Compound; Symmetry; Case; Method; Remark; Result
AlH3; R-3c; -2.25% biaxial strain in the (10-10) plane, other dimensions held; revPBE; -; "energy relative to the unstrained structure 4.548 meV/atom; avg. in-plane stress (+ = tension) -2.452 GPa"
CdSnSiGeO7; P1; +1% biaxial strain in the (001) plane; SevenNet-0+D3(BJ) (machine-learned potential); -; "energy relative to the unstrained structure 1.530 meV/atom; avg. in-plane stress (+ = tension) 1.919 GPa"
Hf3TiO8; Immm; +3% uniaxial strain along [100]; PET-OMat-S (machine-learned potential); -; "energy relative to the unstrained structure 12.12 meV/atom; uniaxial stress (tension positive) 10.42 GPa"
α-Ti; P63/mmc; +1.5% uniaxial strain along [1-100]; MEAM (force field); -; "energy relative to the unstrained structure 1.478 meV/atom; uniaxial stress (tension positive) 1.787 GPa"
Zr2PtNiSi4 (zirconium platinum nickel silicide); Pm, monoclinic; (001) plane strained biaxially by +1%; PET-OMat-S (machine-learned potential); -; "energy relative to the unstrained structure 2.087 meV/atom; avg. in-plane stress (+ = tension) 2.113 GPa"
CdZnS2 (cadmium zinc sulfide); P3m1, trigonal; (0001) plane strained biaxially by -3%; r²SCAN; -; "energy relative to the unstrained structure 14.97 meV/atom; avg. in-plane stress (+ = tension) -3.685 GPa"
WCu5 intermetallic; P6_322, hexagonal; +5.4% shear, axes [1-100] and [11-20]; CHGNet 0.3.0 (machine-learned potential); -; "energy relative to the unstrained structure 2.529 meV/atom; σ_shear 1.305 GPa"
Co6GeSi5; Pmm2, orthorhombic; -2.25% uniaxial deformation along [001]; CHGNet 0.3.0 (machine-learned potential); doubtful: it relaxed to a cell whose proportions differ from the given one's by over 8%; "energy relative to the unstrained structure 1.006 meV/atom; uniaxial stress (tension positive) -1.448 GPa"
zinc-blende ZnO; -; (111) plane strained biaxially by -2%; Tersoff (force field); -; "energy relative to the unstrained structure 6.710 meV/atom; avg. in-plane stress (+ = tension) -4.639 GPa"
Hg4SeTe2S; Aem2, orthorhombic; (001) plane strained biaxially by -1.5%; GGA-PBEsol; -; "energy relative to the unstrained structure 1.679 meV/atom; avg. in-plane stress (+ = tension) -0.586 GPa"
NaSbSeTe; -; 2D form, uniaxial strain of +2.4% parallel to the shortest primitive vector, no Poisson relaxation; rev-vdW-DF2; -; "energy relative to the unstrained structure 3.009 meV/atom; uniaxial stress (tension positive) 1.885 N/m"
wurtzite cadmium sulfide; P6_3mc, hexagonal; (0001) plane strained biaxially by +1%; GGA-PBE; -; "energy relative to the unstrained structure 1.427 meV/atom; avg. in-plane stress (+ = tension) 0.904 GPa"